According to PBEsol + SOC, Ga2Ta3 (space group #127) has a phonon energy below which half of the resistivity at 77 K lies of 13 meV.
According to r2SCAN meta-GGA, GaY2P (space group #63) has a phonon energy below which half of the resistivity at 77 K lies of 14 meV.
According to PBEsol + SOC, SrAuAl6 (space group P4/mmm) has a phonon energy below which half of the resistivity at 77 K lies of 10 meV.
At the r2SCAN meta-GGA level, Ru3W (space group #187) shows a phonon energy below which half of the resistivity at 77 K lies of 18 meV.